Calculated properties

SevenNet-0 (machine-learned potential) gives the (100) surface plane of K3F2Br (Immm) (10.7 Å film) a surface energy per unit area of 0.27 J/m2.

GGA-PBEsol predicts that the (110) surface plane of PdAu2Sn2Sb2 (C2/m) (3.9 Å film) has a surface energy per unit area of 0.71 J/m2.

r2SCAN+D3(BJ) predicts that the (100) surface plane of MgCuZn2Se4 (I-42m) (14.0 Å film) (remark: doubtful: it includes the strain energy of another functional's geometry) has a surface energy per unit area of 0.71 J/m2.

PET-OMat-S (machine-learned potential) gives the (100) surface plane of ordered TiTa0.5Nb1.5 (P-1) (10.4 Å film) a surface energy per unit area of 2.08 J/m2.

optPBE-vdW gives the (110) surface of Pd8Zn2Sb (C2/m) (3.9 Å film) (remark: doubtful: it includes the strain energy of another functional's geometry) a surface energy per unit area of 1.50 J/m2.

WC gives the (0001) surface plane of Ru3Co (P63/mmc) (8.3 Å film) (remark: doubtful: it includes the strain energy of another functional's geometry) a surface energy per unit area of 2.86 J/m2.

HSE06 hybrid DFT predicts that the (100) surface of Co2PtNi3Al6 (P2/m) (18.3 Å film) (remark: doubtful: it includes the strain energy of another functional's geometry) has a surface energy per unit area of 1.87 J/m2.

r2SCAN meta-GGA predicts that the (110) surface of Sc3Au2Cu (P4/mmm) (9.4 Å film) has a surface energy per unit area of 1.28 J/m2.

DFT-LDA predicts that the (10-10) surface plane of ZrNi2Si (P63/mmc) (10.2 Å film) (remark: doubtful: it includes the strain energy of another functional's geometry) has a surface energy per unit area of 2.99 J/m2.

PET-MAD-S 1.6 (machine-learned potential) predicts that the (010) surface plane of HfNb2MoC4 (C2/m) (6.3 Å film) has a surface energy per unit area of 3.21 J/m2.

PET-OMAD-S (machine-learned potential) predicts that the (110) surface plane of Sc5AuAl4 (P4/mmm) (4.8 Å film) has a surface energy per unit area of 1.34 J/m2.

HSE12s predicts that the (010) surface of W2NiB2 (Immm) (9.1 Å film) (remark: doubtful: it includes the strain energy of another functional's geometry) has a surface energy per unit area of 3.50 J/m2.

r2SCAN meta-GGA gives the (001) surface plane of BaSr2Pd (Cmcm) (15.5 Å film) a surface energy per unit area of 0.35 J/m2.

GGA-PBEsol predicts that the (110) surface plane of W4Mo5 (I4/mmm) (20.0 Å film) has a surface energy per unit area of 3.27 J/m2.

HSE06 hybrid DFT gives the (010) surface plane of NbCoP (Pnma) (5.4 Å film) (remark: doubtful: it includes the strain energy of another functional's geometry) a surface energy per unit area of 2.80 J/m2.

PET-OMat-S (machine-learned potential) gives the (001) surface plane of Pd6Cu2Ge (C2/m) (15.4 Å film) a surface energy per unit area of 1.65 J/m2.